HSE06+D3 predicts that RaSnSeS2 (Pnma) has a calculated smallest valence-to-conduction band separation at the same k-point of 1.59 eV, a calculated band gap in the presence of spin-orbit coupling of 1.19 eV, a density of 6.32 g/cm^3 and an energy relative to the most stable decomposition products of 4 meV per atom. r2SCAN+rVV10 predicts that KNaAl2Sb8 (Pm) has a formation energy from the elements of -0.24 eV atom⁻¹. r2SCAN+rVV10 gives CsLiBe2I3Cl3 (P1) a formation energy from the elements of -1.48 eV atom⁻¹. As measured, Li2ZnGeS4 (β, monoclinic, Pc) has a band gap of 3.49 eV. HSE06 hybrid DFT predicts that Li2ZnGeS4 (I-4) has a calculated bandgap energy of 3.90 eV.